First-principles data

DFT (PBEsol) gives MgScRh4 (space group F-43m) an unscreened plasma energy averaged over polarisation directions of 4.504 eV, a ⟨ρλ⟩ (orientational average) of 11.20 10⁻¹⁶ Ω m², a νH of 0.305, a longitudinal wave speed cL in a polycrystal of 5.882 km/s, an isotropic aggregate VS of 3.116 km/s and a ΘD (elastic) of 413.7 K.

r²SCAN+D3(BJ) predicts that rhombohedral Mg3InAlS6 (space group R3m) has a lowest zone-center optical phonon frequency (negative if imaginary) of 33.78 cm-1.

QSGW gives h-BN (space group P63/mmc) a theoretical E_gap of 6.9 eV. In experiments on BN (P63/mmc), the band gap is 5.9 eV (h-BN, approximate).

TM predicts that tetragonal Ti4Se5 (space group I4/m) has a mean density of states in a window of roughly ±0.2 eV centred on EF of 0.795 states/eV per atom.

SevenNet-l3i5 (machine-learned potential) gives monoclinic RbNaAg4Au2S4 (space group C2/m) a volume of 31 A^3/atom.

WC predicts that HfNi2P2 (space group I4/mmm) has a mean density of states in a window of roughly ±0.2 eV centred on EF of 0.371 states/eV per atom.

PBE0+SOC gives monoclinic InGa2AlSb2As2 (space group Cm) a lowest zone-center optical phonon frequency (negative if imaginary) of 50.48 cm-1.

vdW-DF-cx predicts that rhombohedral HfNbMo3 (space group R3m) has a formation enthalpy of -0.1 eV/atom.

DFT (PBEsol) predicts that cubic GaN (+1.5% shear strain between [110] and [001]) has an energy difference ΔE with respect to the unstrained lattice of 1.213 meV per atom and a shear stress σs of 2.297 GPa.

r2SCAN meta-GGA gives hexagonal WAl (space group P63/mmc) (on the lattice of TaAl) an ab-plane ρ × λ of 9.779 10⁻¹⁶ Ω m² and an out-of-plane (c-axis) ρλ product of 6.877 10⁻¹⁶ Ω m².

DFT (PBEsol) gives tetragonal MgHfZn (space group I4mm) a formation enthalpy of -0.1 eV/atom.

r2SCAN meta-GGA gives In5PAs2Sb2 (space group Imm2) (+3.6% shear strain between [100] and [001]) a mean nearest-neighbour distance of 2.646 Å, a shortest bond length from In to its first coordination sphere of 2.573 Å and a maximum distance from In to its first-shell neighbors of 2.829 Å.

DFT-LDA gives hexagonal InGa2P3 (space group P63mc) a volume of 22 A^3/atom.

Stillinger-Weber (force field) predicts that Cd3HgSSe2Te (space group Cm) has a bulk modulus B0 of 52 GPa.

SOGGA gives Zr3NbV4Ge4 (space group I4mm) a mean density of states in a window of roughly ±0.4 eV centred on EF of 0.506 states/eV per atom.

r2SCAN meta-GGA predicts that rhombohedral KSr4 (space group R-3m) has a formation enthalpy of 0.1 eV/atom.